Calculated properties

Calculations on the (10-14) surface of AgSnSe2 [R-3m] with RPBE yield a vacuum work function of 4.52 eV.
Calculations on the (001) surface of Pr5Si3 [I4/mcm] with r2SCAN meta-GGA yield a vacuum work function of 3.24 eV.
Calculations on the (107) surface of Zr4Cu3 [I4/mmm] with r2SCAN meta-GGA yield a vacuum work function of 3.79 eV.
Calculations on the (01-18) surface of Ti5Al2CN2 [R-3m] with r2SCAN meta-GGA yield a vacuum work function of 3.26 eV.
With r2SCAN meta-GGA, we obtain for the (01-12) surface of Ta8Ir [R-3] a vacuum work function of 4.03 eV.
Measurements on Co (phase not stated) find a work function of 5 eV (typical literature value). Calculations on the (321) surface of Co [Im-3m] with r2SCAN meta-GGA yield a vacuum work function of 4.55 eV.
Experimentally, TiSi2 (Fddd) has a work function of 3.95 eV. Calculations on the (001) surface of C54 TiSi2 [Fddd] with r2SCAN meta-GGA yield a vacuum work function of 3.60 eV.
Calculations on the (10-10) surface of YRh2 [P6_3/mmc] with r²SCAN+rVV10 yield a vacuum work function of 3.32 eV.
With r2SCAN meta-GGA, we obtain for the (110) surface of FeCo4Ga3 [P4/mmm] a vacuum work function of 4.82 eV.
Calculations on the (001) surface of CuAu6Al2 [Fmmm] with r²SCAN+rVV10 yield a vacuum work function of 4.85 eV.
Calculations on the (103) surface of CePd2As2 [I4/mmm] with r2SCAN meta-GGA yield a vacuum work function of 3.93 eV.
Calculations on the (100) surface of Y5Ge2Sb2 [Cmce] with r2SCAN meta-GGA yield a vacuum work function of 4.11 eV.
Calculations on the (103) surface of Ti2Ge [Pnma] with r2SCAN meta-GGA yield a vacuum work function of 3.86 eV.
Calculations on the (10-12) surface of Zr5Sb3N [P6_3/mcm] with r2SCAN meta-GGA yield a vacuum work function of 3.58 eV.
With r2SCAN meta-GGA, we obtain for the (001) surface of HfTaSe [P4/nmm] a vacuum work function of 4.01 eV.
With r²SCAN+rVV10, we obtain for the (110) surface of ScNi [Pm-3m] (spin polarisation off) a vacuum work function of 3.67 eV.
Calculations on the (210) surface of PdSnSe [P2_13] with r²SCAN+rVV10 yield a vacuum work function of 4.96 eV.
Calculations on the (10-11) surface of Zr4SiC2 [P6_3/mmc] with r2SCAN meta-GGA yield a vacuum work function of 3.23 eV.
In the lab, Cu3Ge (ε1 (orthorhombic), Pmmn) shows a work function of 4.47 eV (film, epitaxial on c-plane sapphire, twinned, average over surface, KPFM). With r2SCAN meta-GGA, we obtain for the (001) surface of epsilon1-Cu3Ge [Pmmn] a vacuum work function of 4.62 eV.
Calculations on the (210) surface of TiNiZn2 [F-43m] (spin polarisation off) with r2SCAN meta-GGA yield a vacuum work function of 4.30 eV.
With r2SCAN meta-GGA, we obtain for the (21-30) surface of LiIrGa [P6_3/mmc] a vacuum work function of 3.76 eV.
Calculations on the (110) surface of CsCl-type OsAl with r²SCAN+rVV10 yield a vacuum work function of 4.98 eV.
With r²SCAN+rVV10, we obtain for the (010) surface of NiGeSb [Pbca] (no spin) a vacuum work function of 4.61 eV.
With DFT (PBEsol), we obtain for the (21-30) surface of Ta2V3Si [P6_3/mmc] a vacuum work function of 4.01 eV.